{"formula": "fully oxygen-covered TiN(111), with the O adatoms extending the N sublattice and a third of them carrying H", "case": "C atom (bonded to 3 H and O; one of 4 alike) of intact adsorbed Hf(OMe)4, coverage 1.08 per nm²", "xc": "PBEsol ΔSCF on r²SCAN+rVV10 geometries", "remark": "not checked against measurements; an idealized termination; the hole is probably overscreened in this small cell", "core-level C 1s binding-energy shift (relative to C bonded to 3 H and O in gaseous Hf(OMe)4, after adding the adsorbate-free surface's work function) [eV]": -0.93}
{"formula": "sublimation 1/2 Al2(OtBu)2(Me)2Cl2(s) → AlC5ClH12O(g)", "case": "molecular crystal, space group P21/c, 2 formula units per primitive cell, hypothetical packing copied from the Ga analogue", "xc": "rev-vdW-DF2", "remark": "this method missed its lab check on differences between like compounds; this functional's sublimation energies depend on the pseudopotentials", "sublimation energy excluding zero-point and thermal contributions [kJ/mol]": 185.7, "enthalpy of sublimation at 298 K, estimated as the static sublimation energy minus 2RT [kJ/mol]": 180.8}